- the aqueous cleavage of the Al-O bond of [Al(OH)3-OSi(OH)3]⁻ (a cluster model of a silicate of Al) by HCl, 3 further explicit waters, etchant at 1 mol/L, its parts already together, a path on which the metal first binds the new group: LC-ωPBE-D3(BJ)/SMD//B3LYP-D4 (remark: this method missed its lab check; includes the metal's uptake of water; the metal may hold too few waters; forms with a further bridge, which can be much lower, were left out) Gibbs energy of the reactant complex relative to the separated reactants (25 °C) -32.0 kJ/mol, Gibbs energy of the first transition state relative to the separated reactants (Al-Cl forms and H transfer, 25 °C) 18.3 kJ/mol, Gibbs energy of the intermediate relative to the separated reactants (with the bond whole and a new group other than water on the metal, 25 °C) 4.4 kJ/mol, Gibbs energy of the second transition state relative to the separated reactants (Al-O breaks, 25 °C) 16.1 kJ/mol, Gibbs energy of the product complex relative to the separated reactants (25 °C) -0.3 kJ/mol
- gaseous HfMe2, name: dimethylhafnium: B2GP-PLYP-D3(BJ)//ωB97X-D3(BJ) (remark: not checked against measurements; the spin-orbit correction may lower a closed shell slightly too much) vertical ionization energy 6.57 eV, adiabatic ionization energy 6.34 eV, vertical electron affinity 0.29 eV, adiabatic electron affinity 0.35 eV
- gaseous Zn(SMe)⁺, singlet, cation of: (methanethiolato)zinc: ωB97X-D3(BJ) zero-point energy 1.066 eV, lowest harmonic wavenumber 154 cm-1, highest harmonic wavenumber 3216 cm-1
- reaction Ni(tmeda)Cl2* + Al(N(CH3)2)2* → Ni(tmeda)Cl* + Al(N(CH3)2)2Cl* on Al/Ni-terminated NiAl(110), tmeda: tetramethylethylenediamine: optB88-vdW//rev-vdW-DF2 (remark: this method puts whole depositions too far uphill) reaction energy (each species adsorbed separately) -1.74 eV
- Ru(0001)-p(2×2)-O (θ = 1/4, hcp sites), C atom (bonded to H, 2 C and Hf; one of 10 alike) of intact adsorbed HfCp2Me2, adsorption density 0.99 nm⁻²: RPBE ΔSCF on r2SCAN+rVV10 geometries (remark: not checked against measurements; at best metastable, as a reacted form is lower; the hole is probably overscreened in this small cell) core-level C 1s binding-energy shift (relative to C bonded to H, 2 C and Hf in gaseous HfCp2Me2, after adding the adsorbate-free surface's work function) 0.22 eV
- gaseous CoCp(CO)(py), py: pyridine: PBE0-D3(BJ) (remark: a ground state's spin is unsure) dipole moment 6.23 D, HOMO energy -4.78 eV, calculated HOMO-LUMO gap 2.99 eV, zero-point energy 477.9 kJ/mol, standard entropy at 298 K 499 J/(mol K), harmonic wavenumber of the strongest infrared band 2067 cm-1
- gas-phase dissociative ionization e⁻ + MoMe2 → MoMe⁺ + CH3 + 2 e⁻: CCSD(T)//ωB97X-D3(BJ) (remark: not checked against measurements) thermochemical threshold energy at 0 K 9.66 eV
- amorphous HfF4, reaction Hf(NMe2)* + 3 F* → Hf vacancy + HfF3(NMe2)(g) at a top Hf atom (originally bonded to 6 F), 1.39 nm^2 surface supercell: rev-vdW-DF2//r2SCAN+rVV10 (remark: not checked against measurements; one site of one small amorphous model) desorption energy of the etch product 2.51 eV